{"formula": "CrSnO2", "sg": "P63/mmc", "case": "+1.5% biaxial strain in the (11-20) plane", "xc": "PBEsol", "remark": "without LO-TO splitting", "top zone-centre optical mode [1/cm]": 524}
{"formula": "Y5ScWO12", "sg": "P1, triclinic", "xc": "PBEsol", "ε(0)": 23.5}
{"formula": "Ag2SiS3", "sg": "Cc, monoclinic", "case": "4 GPa", "xc": "PBEsol", "cell volume per atom [A^3/atom]": 19.3}
{"formula": "Ti3MoCuNi", "sg": "I4/mmm, tetragonal", "xc": "r2SCAN+rVV10", "density of states N(E) averaged over approximately E_F ± 0.4 eV [states/eV per atom]": 1.038}
{"formula": "Ti3S3Se2Te", "sg": "R3", "case": "on the lattice of Hf3S3Se2Te", "xc": "r2SCAN+D3(BJ)", "remark": "without LO-TO splitting", "top zone-centre optical mode [1/cm]": 309}
{"formula": "ZnHg4STe4", "sg": "Imm2, orthorhombic", "xc": "r2SCANh", "cell volume per atom [A^3/atom]": 31.6}
{"formula": "Y2ZnIn3", "sg": "Cm", "xc": "BEEF-vdW", "remark": "doubtful: it includes the strain energy of another functional's geometry", "formation energy per atom [eV/atom]": -0.37}
{"formula": "VZr3Ti2N6", "sg": "P-3m1, trigonal", "case": "constrained to the HfZr3Ti2N6 lattice", "xc": "r2SCAN+SOC", "density of states N(E) averaged over approximately E_F ± 0.4 eV [states/eV per atom]": 0.509}